Computed values

Compound, Space group, Case, Functional, Result
HfIrRh2, P4/mmm, -, DFT-r2SCAN, ρ_0λ along c 6.859 10⁻¹⁶ Ω m²
Cd5Cu, P-3m1, at the lattice parameters of Ag5Cu, DFT-r2SCAN, ρ_0λ along c 11.80 10⁻¹⁶ Ω m²
Ni3ZnSi2, P6/mmm, -, DFT-r2SCAN, ρ_0λ along c 6.173 10⁻¹⁶ Ω m²
YRh2NiB, P4/mmm, -, DFT-r2SCAN, ρ_0λ along c 136.0 10⁻¹⁶ Ω m²
Ga2AlAs3, P-3m1, -, DFT-r2SCAN, ρ_0λ along c 9.739 10⁻¹⁶ Ω m²
Ba2CaAl, P4/mmm, at the lattice parameters of Sr2CaAl, DFT-r2SCAN, ρ_0λ along c 41.78 10⁻¹⁶ Ω m²
Ti4MoPd, P4/mmm, -, DFT-PBEsol, ρ_0λ along c 19.41 10⁻¹⁶ Ω m²
Ti2ZrZn3, P4/mmm, at the lattice parameters of Ti2NbZn3, DFT-r2SCAN, ρ_0λ along c 18.25 10⁻¹⁶ Ω m²
PtCd5, P-6m2, -, DFT-PBEsol, ρ_0λ along c 12.33 10⁻¹⁶ Ω m²
Au3Cu2In, P-6m2, -, DFT-PBEsol, ρ_0λ along c 12.85 10⁻¹⁶ Ω m²; Poisson's ratio (Voigt–Reuss–Hill average) 0.420; polycrystalline longitudinal elastic wave velocity v_l 3.439 km s⁻¹; S-wave velocity of the polycrystalline material 1.276 km s⁻¹; Debye temperature from elastic constants 170.9 K
δ′-niobium(III) nitride, -, -, DFT-r2SCAN, ρ_0λ along c 20.02 10⁻¹⁶ Ω m²
La2Cu2GeGa, P-6m2, -, DFT-r2SCAN, ρ_0λ along c 53.49 10⁻¹⁶ Ω m²